DFT results

Formula  Space group  Functional  Remark  Result
Sr3In2Ge  Cmcm  r2SCAN  -  atomic volume 34 Å3/atom
PdTe2(0001)/Cu(111), coincidence cell 4  -  r2SCAN+rVV10  -  interfacial work of separation 1.72 J m⁻²; minimum atom–atom distance between film and substrate 2.46 Å; ΔΦ (film relative to the substrate) -0.0216 eV
CuGaS2(101) on top of Ba3V2O8(01-12)  -  r2SCAN+rVV10 with HSE06 band edges  -  band offset VBM(film) − VBM(substrate) 2.65 eV; band offset CBM(film) − CBM(substrate) -0.509 eV
TaS2(0001)/HoHg(111)  -  r2SCAN+rVV10  -  interfacial work of separation 2.37 J m⁻²; minimum atom–atom distance between film and substrate 2.57 Å; ΔΦ (film relative to the substrate) 3.35 eV
Ag(110)/Ga2S3(010)  -  r2SCAN+rVV10  -  minimum atom–atom distance between film and substrate 2.45 Å
YCrO3(110)/rhombohedral Al2O3(01-12)  -  r2SCAN+rVV10  -  interfacial work of separation 2.16 J m⁻²; minimum atom–atom distance between film and substrate 1.77 Å; interfacial dipole shift -0.692 eV
Cr2AlC(10-10)/V8N(110)  -  r2SCAN+rVV10  -  interfacial work of separation 5.06 J m⁻²; minimum atom–atom distance between film and substrate 2.02 Å; ΔΦ (film relative to the substrate) 0.618 eV
CaPtF6(01-12) on top of MnPS3(001)  -  r2SCAN+rVV10 with HSE06 band edges  -  band offset VBM(film) − VBM(substrate) -2.63 eV; band offset CBM(film) − CBM(substrate) -0.971 eV
TiSi2 on Cd2SeTe(001)  -  r2SCAN with HSE06 band edges  this method failed a lab check: a barrier's change between two contacts on one III–V crystal; this method failed a lab check: a barrier's change between two nitrides or other such compounds on Si or Ge  barrier height Φ_Bn 0.164 eV; barrier height Φ_Bp 0.932 eV
I4/mmm In(101) on Pm-3m FeNi3(111)  -  r2SCAN+rVV10  -  interfacial work of separation 2.56 J m⁻²; minimum atom–atom distance between film and substrate 2.52 Å; ΔΦ (film relative to the substrate) -1.10 eV
HoS(100)/Gd3NbO7(010)  -  r2SCAN+rVV10  -  minimum atom–atom distance between film and substrate 2.07 Å; interfacial dipole shift -0.812 eV
InAlSb (In fraction 0.625)–InAlSb (In fraction 0.75) heterointerface (substrate: In0.75Al0.25Sb(001))  -  HSE06+SOC  -  band offset CBM(second layer) − CBM(first layer) -0.127 eV; band offset VBM(first layer) − VBM(second layer) -0.0254 eV; calculated band gap of the first layer 0.682 eV; calculated band gap of the second layer 0.529 eV
MoSe2(0001)/ZnO(11-20), coincidence cell 3  -  r2SCAN+rVV10  -  interfacial work of separation 0.414 J m⁻²; minimum atom–atom distance between film and substrate 2.94 Å; interfacial dipole shift -0.374 eV
ZnGa2O4(100)/ZnSiAs2(101)  -  r2SCAN+rVV10  -  interfacial work of separation 1.10 J m⁻²; minimum atom–atom distance between film and substrate 1.71 Å; interfacial dipole shift 0.947 eV
ZrB12(100)/Cs2Se3(010)  -  r2SCAN+rVV10 with HSE06 band edges  this method failed a lab check: a barrier's change between two metals on one substrate  barrier height Φ_Bn 0.293 eV; barrier height Φ_Bp 1.35 eV
Fm-3m HfN(100) on Pmmn Cu3Ge(100)  -  r2SCAN+rVV10  -  interfacial work of separation 2.26 J m⁻²; minimum atom–atom distance between film and substrate 2.81 Å; ΔΦ (film relative to the substrate) -2.66 eV
Sn3 Ti2  Cmce, orthorhombic  r2SCAN  -  atomic volume 21 Å3/atom
Fm-3m Ag(110) on P-3m1 BaMg2P2(10-11), fit 3  -  r2SCAN+rVV10  -  minimum atom–atom distance between film and substrate 2.51 Å; interfacial dipole shift 1.52 eV
P63/mmc Ti(10-10) on Cmcm SnSe(010)  -  r2SCAN+rVV10  this method failed a lab check: work of separation  interfacial work of separation 2.61 J m⁻²
Cd(0001)/Li2O(111)  -  r2SCAN+rVV10  -  minimum atom–atom distance between film and substrate 2.44 Å; interfacial dipole shift 1.25 eV
trigonal SiO2(10-11) on top of NaBr(110), coincidence cell 2  -  r2SCAN+rVV10 with HSE06 band edges  -  band offset VBM(film) − VBM(substrate) -4.13 eV; band offset CBM(film) − CBM(substrate) -1.60 eV
Im-3m Fe(110) on C2/c BeP2(11-1)  -  r2SCAN+rVV10  -  minimum atom–atom distance between film and substrate 2.26 Å; interfacial dipole shift 0.0271 eV
RhSi/InAlP2(110)  -  r2SCAN  -  interfacial energy γ 1.14 J m⁻²
Al(110)/Ge3N4(10-10), coincidence cell 2  -  r2SCAN+rVV10 with HSE06 band edges  this method failed a lab check: a barrier's change between two metals on one substrate  barrier height Φ_Bn 1.57 eV; barrier height Φ_Bp 2.25 eV